Simulation summary

Mg and Si co-doped wurtzite GaN (16.7% and 16.7% of cation sites, respectively), (0001)-oriented film at 0% biaxial strain, single Ga32Mg8Si8N48 special quasirandom structure
functional: r2SCAN+rVV10
average volume per cation: 22.23 Å³
unit-cell c/a ratio: 1.619
internal parameter u averaged over the cell: 0.3781
half the trace of the in-plane stress tensor (tensile positive): 0.0 GPa

polar orthorhombic (Pca21) ZrO2 with Al on 3.12% of the cation sites, Sc on 3.12% of the cation sites and compensating vacancies on 1.56% of the O sites, stress-free, one quasi-random Zr30AlScO63 cell, uniform polarization reversal with the polar and spacer layers swapping roles
functional: r2SCAN+rVV10
V_TS per cation: 33.83 Å³
calculated band gap E_g (at the transition state): 4.0 eV

tetragonal (P42/nmc) HfO2 with Ca on 3.12% of the cation sites and compensating vacancies on 1.56% of the O sites, clamped to the polar phase's (001) plane at -1% biaxial strain, in its own lowest orientation, one quasi-random Hf31CaO63 cell
functional: r2SCAN+rVV10
average volume per cation: 32.72 Å³
half the trace of the in-plane stress tensor (tensile positive): -3.8 GPa

B3-type Ga0.75Sc0.25N with La at 2.08% cation-site occupancy, relaxed lattice parameters and positions (zero stress), one Ga35Sc12LaN48 SQS, no configurational averaging
functional: r2SCAN+rVV10
average volume per cation: 24.42 Å³

layered hexagonal (held flat) Al0.67Sc0.33N with Ga on 16.7% of the cation sites, clamped to the wurtzite phase's (0001) plane at 0% biaxial strain, one quasi-random Al24Sc16Ga8N48 cell
functional: r2SCAN+rVV10
average volume per cation: 21.17 Å³
unit-cell c/a ratio: 1.399
half the trace of the in-plane stress tensor (tensile positive): -24.3 GPa

hafnium-doped wurtzite GaN (6.25% of the cation sites) with 2.08% compensating cation vacancies, zero stress, one Ga44Hf3N48 SQS supercell, coherent switching path through the planar layered-hexagonal structure
functional: r2SCAN+rVV10
V_TS per cation: 22.60 Å³
axial ratio c/a at the transition state: 1.425
calculated band gap E_g (at the transition state): 1.8 eV

wurtzite Al0.67Sc0.33N carrying Be on the cation sublattice at 8.33% site occupancy and O on the anion sublattice at 8.33% site occupancy, relaxed lattice parameters and positions (zero stress), one Al28Sc16Be4N44O4 SQS, no configurational averaging
functional: r2SCAN+rVV10
average volume per cation: 22.70 Å³
unit-cell c/a ratio: 1.520
internal parameter u averaged over the cell: 0.3986

polar orthorhombic (Pca21) HfO2 with Te on 6.25% of the cation sites, stress-free, one quasi-random Hf30Te2O64 cell
functional: r2SCAN+rVV10
average volume per cation: 33.45 Å³
mean polar shift of the anions from ideal fluorite positions: 0.277 Å

P42/nmc tetragonal HfO2, Cr on 12.5% of cation sites, compensating O vacancies on 3.12% of O sites, relaxed lattice parameters and positions (zero stress), one Hf28Cr4O62 SQS, no configurational averaging
functional: r2SCAN+rVV10
remark: the tetragonal cell is distorted, and is tetragonal only on average
average volume per cation: 32.50 Å³
spin-only net moment per cell, calculation started from ferromagnetic alignment: 12 μ_B

wurtzite ZnO with 66.7% Mg on the cation sublattice, (0001)-oriented film at -3% biaxial strain, single Mg32Zn16O48 special quasirandom structure
functional: r2SCAN+rVV10
average volume per cation: 22.77 Å³
unit-cell c/a ratio: 1.667
internal parameter u averaged over the cell: 0.3725
half the trace of the in-plane stress tensor (tensile positive): -6.7 GPa

Hf0.5Zr0.5O2 (Pca2₁) doped with Ti at 12.5% of the cation sublattice, relaxed lattice parameters and positions (zero stress), one Hf14Zr14Ti4O64 SQS, no configurational averaging
functional: r2SCAN+rVV10
average volume per cation: 32.93 Å³
mean polar shift of the anions from ideal fluorite positions: 0.276 Å

wurtzite GaN with Sc on 25% of the cation sites, (0001) film at +1% biaxial strain, one quasi-random Ga36Sc12N48 cell, uniform polarization reversal through the layered hexagonal structure
functional: r2SCAN+rVV10
V_TS per cation: 22.63 Å³
axial ratio c/a at the transition state: 1.455
calculated band gap E_g (at the transition state): 2.3 eV

Zr-doped polar orthorhombic (Pca2_1) HfO2 with Zr on 50% of cation sites, the dopants filling adjacent cation planes normal to the polar phase's c axis in turn, Hf16Zr16O64 periodic cell, no epitaxial constraint, relaxed lattice
functional: r2SCAN+rVV10
average volume per cation: 33.49 Å³
mean polar shift of the anions from ideal fluorite positions: 0.288 Å

wurtzite GaN with Zn on 12.5% of the cation sites and Zr on 12.5% of the cation sites, stress-free, one quasi-random Ga36Zn6Zr6N48 cell, uniform polarization reversal through the layered hexagonal structure
functional: r2SCAN+rVV10
V_TS per cation: 23.19 Å³
axial ratio c/a at the transition state: 1.402
calculated band gap E_g (at the transition state): 1.3 eV

polar Pca2₁ ZrO2 with cation-site fractions of 9.38% Al and 9.38% V, relaxed lattice parameters and positions (zero stress), one Zr26Al3V3O64 SQS, no configurational averaging
functional: r2SCAN+rVV10
remark: the polar phase is strongly distorted
average volume per cation: 33.35 Å³
mean polar shift of the anions from ideal fluorite positions: 0.174 Å

polar orthorhombic (Pca21) HfO2 with Si on 3.12% of the cation sites and Sn on 3.12% of the cation sites, stress-free, one quasi-random Hf30SiSnO64 cell
functional: r2SCAN+rVV10
average volume per cation: 33.04 Å³
mean polar shift of the anions from ideal fluorite positions: 0.254 Å

wurtzite AlN with Zn on 8.33% of the cation sites and Si on 8.33% of the cation sites, (0001) film at 0% biaxial strain, one quasi-random Al40Zn4Si4N48 cell
functional: r2SCAN+rVV10
average volume per cation: 20.77 Å³
unit-cell c/a ratio: 1.609
internal parameter u averaged over the cell: 0.3806
half the trace of the in-plane stress tensor (tensile positive): 0.0 GPa

wurtzite GaN with 20.8% B on the cation sublattice, zero stress, single Ga38B10N48 SQS, lowest-energy unconstrained switching path found, 48 f.u. reversed
functional: r2SCAN+rVV10
V_TS per cation: 20.58 Å³
axial ratio c/a at the transition state: 1.669
calculated band gap E_g (at the transition state): 2.7 eV

polar orthorhombic (space group No. 29) HfO2 with Si on 3.12% of cation sites and uncompensated V_O on 3.12% of the O sublattice, σ = 0, Hf31SiO62 SQS (one configuration), homogeneous P reversal through Pbcm, O anions traversing the metal planes
functional: r2SCAN+rVV10
V_TS per cation: 31.82 Å³
calculated band gap E_g (at the transition state): 1.6 eV

ZrO2 with molybdenum on 6.25% of its cation sites and charge-compensating vacancies on 3.12% of its cation sites, in the polar orthorhombic Pca2_1 phase, σ = 0, Zr29Mo2O64 SQS (one configuration), homogeneous P reversal through P4_2/nmc
functional: r2SCAN+rVV10
V_TS per cation: 34.11 Å³
calculated band gap E_g (at the transition state): 2.2 eV

polar orthorhombic (Pca21) HfO2 with Lu on 3.12% of the cation sites and Nb on 3.12% of the cation sites, stress-free, one quasi-random Hf30LuNbO64 cell, lowest unconstrained path found for polarization reversal in 32 formula units
functional: r2SCAN+rVV10
V_TS per cation: 32.90 Å³
calculated band gap E_g (at the transition state): 3.6 eV

polar orthorhombic (Pca21) Hf0.5Zr0.5O2 with Mg on 3.12% of the cation sites and compensating vacancies on 1.56% of the O sites, stress-free, one quasi-random Zr16Hf15MgO63 cell, uniform polarization reversal through the tetragonal structure
functional: r2SCAN+rVV10
V_TS per cation: 33.47 Å³
calculated band gap E_g (at the transition state): 4.5 eV

B3-type GaN with Er at 50% cation-site occupancy, relaxed lattice parameters and positions (zero stress), one Ga24Er24N48 SQS, no configurational averaging
functional: r2SCAN+rVV10
average volume per cation: 28.31 Å³

polar orthorhombic (Pca21) Hf0.25Zr0.75O2 with Sc on 6.25% of the cation sites and compensating vacancies on 1.56% of the O sites, stress-free, one quasi-random Zr23Hf7Sc2O63 cell
functional: r2SCAN+rVV10
average volume per cation: 33.71 Å³
mean polar shift of the anions from ideal fluorite positions: 0.273 Å

polar orthorhombic (Pca21) HfO2 with Y on 6.25% of the cation sites and Nb on 6.25% of the cation sites, (001) film at -2% biaxial strain, one quasi-random Hf28Y2Nb2O64 cell
functional: r2SCAN+rVV10
average volume per cation: 32.43 Å³
mean polar shift of the anions from ideal fluorite positions: 0.299 Å
half the trace of the in-plane stress tensor (tensile positive): -10.2 GPa

Mg and Si co-doped wurtzite AlN (8.33% and 8.33% of cation sites, respectively), (0001)-oriented film at 0% biaxial strain, single Al40Mg4Si4N48 special quasirandom structure
functional: r2SCAN+rVV10
average volume per cation: 20.86 Å³
unit-cell c/a ratio: 1.603
internal parameter u averaged over the cell: 0.3817
half the trace of the in-plane stress tensor (tensile positive): 0.0 GPa

vacancy-compensated Sr-doped Pca2₁ ZrO2, Sr on 3.12% of cation sites and vacancies on 1.56% of O sites, in-plane lattice fixed to the polar phase's (001) plane at +1% biaxial strain, most stable orientation of this phase, one Zr31SrO63 special quasirandom structure
functional: r2SCAN+rVV10
average volume per cation: 34.41 Å³
half the trace of the in-plane stress tensor (tensile positive): 2.1 GPa

polar orthorhombic (Pca21) HfO2, clamped to the polar phase's (101) plane at -3% biaxial strain, in its own lowest orientation
functional: r2SCAN+rVV10
average volume per cation: 31.99 Å³
half the trace of the in-plane stress tensor (tensile positive): -13.6 GPa

wurtzite AlN with 16.7% B on the cation sublattice, Al40B8N48 SQS (one configuration), (0001) film strained biaxially by +2%, homogeneous +P to -P or reverse switching through the layered hexagonal structure
functional: r2SCAN+rVV10
V_TS per cation: 18.83 Å³
axial ratio c/a at the transition state: 1.490
calculated band gap E_g (at the transition state): 3.6 eV

wurtzite Al0.67Sc0.33N with Ga on 8.33% of the cation sites, (0001) film at -3% biaxial strain, one quasi-random Al28Sc16Ga4N48 cell, lowest unconstrained path found for polarization reversal in 48 formula units
functional: r2SCAN+rVV10
V_TS per cation: 23.24 Å³
axial ratio c/a at the transition state: 1.688
calculated band gap E_g (at the transition state): 3.5 eV

centrosymmetric orthorhombic Hf0.75Zr0.25O2 (Pbcn), relaxed lattice parameters and positions (zero stress), one Hf24Zr8O64 SQS, no configurational averaging
functional: r2SCAN+rVV10
average volume per cation: 36.58 Å³

wurtzite GaN with 66.7% Sc on the cation sublattice, zero stress, one Sc32Ga16N48 SQS supercell, coherent switching path through the planar layered-hexagonal structure
functional: r2SCAN+rVV10
V_TS per cation: 24.99 Å³
axial ratio c/a at the transition state: 1.255
calculated band gap E_g (at the transition state): 1.5 eV